Calculated properties

## OH-terminated α-cristobalite SiO2(101) bearing 4.9 single Si–OH groups per square nanometer, surface O atom (bonded to H and Si, and to Zr of the adsorbate; level with the adsorbate-free surface's top heavy atom) beside reacted Zr(NMe2)4 (turned into C8H26N4Zr (with H2 from the slab, on O)), coverage 0.61 per nm²
HSE06 ΔSCF on r²SCAN+rVV10 geometries results
remark: its lab check passed, but had no case like this; other products may be lower
core-level O 1s binding energy (from the vacuum level of the adsorbate-free surface, calibrated to one measured line): 539.28 eV
core-level O 1s binding-energy shift (relative to the substrate's own line): 1.33 eV

## a-HfO2 with OH coverage of 6.7 nm⁻², O atom (bonded to H and C; donating an H bond to O) of intact adsorbed tBuCOOH, coverage 0.84 per nm²
r²SCAN ΔSCF on r²SCAN+rVV10 geometries results
remark: its lab check passed, but had no case like this; one small patch, and a learned potential made the glass; at best metastable, as a reacted form is lower
core-level O 1s binding energy (from the vacuum level of the adsorbate-free surface, calibrated to one measured line): 538.10 eV
core-level O 1s binding-energy shift (relative to the substrate's own line): 3.75 eV
initial-state part of the O 1s shift (relative to the substrate's own line): 2.48 eV
final-state (screening) part of the O 1s shift (relative to the substrate's own line): 1.27 eV

## surface-hydroxylated (0001) α-Al2O3 (areal density of bridging OH = 15.3 nm⁻²), surface O atom (bonded to 2 Al, and to Hf of the adsorbate; level with the adsorbate-free surface's top heavy atom; one of 2 alike) beside the adsorbed product of the step O-H* + O-Hf(NEtMe)3* → (O)2Hf(NEtMe)2* + HNEtMe (earlier: Hf(NEtMe)4 binds at O-H and loses NEtMe as HNEtMe), coverage 0.73 per nm²
PBEsol ΔSCF on r²SCAN+rVV10 geometries results
remark: its lab check passed, but had no case like this; the product may have lower forms
core-level O 1s binding energy (from the vacuum level of the adsorbate-free surface, calibrated to one measured line): 534.22 eV
core-level O 1s binding-energy shift (relative to the substrate's own line): -0.12 eV